Calculated properties

## In-Ga-Zn oxide (amorphous, 4:1:1 metal atomic ratio), In atom (bonded to 5 O; 3.08 Å from the defect) at an O vacancy holding one H (charge -1; as H on metal; the missing O was bonded to 3 In; nearest metals In at 2.0 Å, In at 2.1 Å, In at 2.3 Å, In at 3.1 Å and In at 3.3 Å)
r2SCAN results
remark: not checked against measurements; a learned potential made the glass; metals trap two of the electrons, and in HSE06 such forms are almost never as stable as charge +1; includes a lasting rearrangement of the glass; without the cell's charged background, about 0.2 eV higher per unit of positive charge; with the core hole its sign may differ
initial-state In 1s core-level shift (CLS) from the mean In binding energy in the defect-free film: 0.33 eV
initial-state In 1s core-level binding energy shift relative to the same atom in the defect-free structure: 0.00 eV

## gaseous Ir(chd), name: (1,3-cyclohexadiene)iridium
binary-encounter-Bethe (BEB) theory on G0W0 levels//ωB97X-D3(BJ) results
remark: not checked against measurements
maximum total electron-impact ionization cross section: 24.5 Å²
energy of the electron-impact ionisation cross-section maximum: 68 eV

## cyclo[C(O)CCHCHCHCH]* + * → cyclo[CCCHCHCHCH]* + O* over Ir(100)
harmonic transition-state theory on r2SCAN+rVV10//rev-vdW-DF2 results
remark: the same calculation in rev-vdW-DF2 missed its lab check on barriers
log10(k_f/s⁻¹) at 200 °C: -1.9
log10(k_f/s⁻¹) at 300 °C: 0.9
log10(k_f/s⁻¹) at 400 °C: 2.9
log10(k_rev/s⁻¹) at 300 °C, per site at unit coverages: -3.3

## wurtzite GaN [P63mc], interstitial N next to interstitial N, charge 0, C1 symmetry, local vibrational mode: the 4th highest of 7 found about its light atoms, in a phonon gap
r2SCAN results
remark: its lab check passed, but had no case like this
harmonic vibrational frequency: 459 cm-1
harmonic frequency with ¹⁵N substituted for ¹⁴N at both N atoms of the defect: 455 cm-1
harmonic vibrational wavenumber after ¹⁴N → ¹⁵N isotopic substitution of one N atom near the defect: 453 cm-1

## CH adsorbed on θ-CuAl2(101) (Al/Cu-terminated)
optB88-vdW//rev-vdW-DF2 results
remark: the same calculation in rev-vdW-DF2 missed its lab check
formation energy ΔE_f with respect to gaseous CH4 and H2: 1.58 eV

## elementary step SiHCl3* → SiHCl2* + Cl* on Mo3Si(110) (Si termination) with PF3 pre-adsorbed at 3.7 per nm², 1.35 nm² of surface per periodic cell
optB88-vdW//rev-vdW-DF2 results
remark: the same calculation in rev-vdW-DF2 missed its lab check on clean surfaces' barriers; a lower path, on which other bonds change too, may exist
activation energy from the adsorbed reactant: 0.72 eV
E_a,rev (from separately adsorbed products): 0.94 eV

## In-Ga-Zn oxide (amorphous, 1:3:6 metal atomic ratio), O atom (bonded to 1 In, 1 Ga and 2 Zn at 1.83 to 2.33 Å), quenched structure 5, no defects
LAK on r2SCAN geometries results
remark: such values missed their lab check; a learned potential made the glass
¹⁷O quadrupole coupling C_Q (eQV_zz/h): 3.08 MHz

## ordered inverse spinel O4SnZn2 [P4122], As substituting for Zn (As_Zn), Wyckoff 4a site, 6-fold coordinated by O, mean neighbour distance 2.13 Å
HSE06 results
remark: this charge state isn't settled
shortest As–O separation, defect charge +3: 1.83 Å
As displacement from the ideal lattice site, charge state +3: 0.09 Å
shortest As–O separation, defect charge +1: 1.86 Å
As displacement from the ideal lattice site, charge state +1: 0.09 Å

## β-Si3N4(0001) with 6.0 NH2 and 6.0 NH per nm², those unreacted N-H bonds that were held in place (21 per cell) around the step N-H* + RuCp2 → N-Ru(C5H5)* + CpH, 1.5 nm² cell
finite-field PBEsol results
remark: not checked against measurements; each bond is taken as a local mode
total integrated IR intensity of their stretching bands before the step (out-of-plane polarization): 231 km/mol

## initially clean rutile SnO2(110) slab after H adsorption to 9.3 H per nm², simulation cell with a 1.29 nm² cross-section parallel to the surface
HSE06//r2SCAN+rVV10 results
remark: a rebuilt layer, which a real surface needn't reach; sensitive to the slab's thickness
modification-induced vacuum level shift, measured against the potential deep inside the slab: -2.53 eV

## reaction H2* + F* → HF* + H* on Si-terminated Mo5Si3(110)
harmonic transition-state theory on rev-vdW-DF2 results
remark: this method missed its lab check on barriers; DFT didn't follow the whole path
log10 k_fwd (s⁻¹ per site, unit coverages) at 200 °C: 0.8
log10 k_fwd (s⁻¹ per site, unit coverages) at 300 °C: 2.4
log10 k_fwd (s⁻¹ per site, unit coverages) at 400 °C: 3.6
log10(k_rev/s⁻¹) at 300 °C, per site at unit coverages: 8.8

## fluorine-passivated Si(100)-2×1 surface with a single F on every dimer atom, O atom (in O2Ru; bonded to Ru) of reacted RuO4 (split into O2Ru (on Si) and 2 × O (on Si)), adsorption density 0.85 nm⁻²
r2SCAN+rVV10 results
remark: other products may be lower
r(O-Ru): 1.66 Å
z coordinate relative to the highest non-hydrogen atom of the slab without adsorbate: 0.6 Å

## Al2O3 (amorphous, bare surface), surface O atom (bonded to 2 Al, and to In of the adsorbate; 0.1 Å above the adsorbate-free surface's top heavy atom) beside reacted InMe3 (split into C2H6In (on O) and CH3 (on Al)), adsorption density 0.90 nm⁻²
HSE06 ΔSCF on r2SCAN+rVV10 geometries results
remark: its lab check passed, but had no case like this; one small patch, and a learned potential made the glass; other products may be lower
O 1s BE (vs. E_vac of the adsorbate-free surface, one-point calibration to experiment): 535.96 eV
XPS chemical shift of O 1s from the substrate component: -0.87 eV

## amorphous In-Ga oxide (In:Ga = 1:5), In atom (bonded to 6 O at 2.08 to 2.57 Å), defect-free, quenched sample 3
LAK on r2SCAN geometries results
remark: such values missed their lab check, which had only other elements; a learned potential made the glass
C_Q(¹¹⁵In): -186 MHz

## non-crystalline HfO2 on top of a single WSe2 monolayer, W atom (bonded to 5 Se at 2.47 to 2.55 Å; 2.6 Å from the defect's centre; 3.0 Å into the monolayer WSe2 from the other interface) at a Se vacancy (charge -2; 1.6 Å into the monolayer WSe2 from the interface) in a stack
HSE06 ΔSCF on HSE06+D3(BJ) geometries results
remark: atoms' shifts narrowly missed their lab check; one small model of the interface
W 4f core-level shift vs. the average line in pristine monolayer WSe2: -1.31 eV

## gas-phase proton-transfer reaction SiCl3OCH3 + CH3OH → SiCl2(OCH3)2 + HCl
PBE0-D3(BJ)//ωB97X-D3(BJ) results
enthalpy of reaction at 298 K: -21.7 kJ mol⁻¹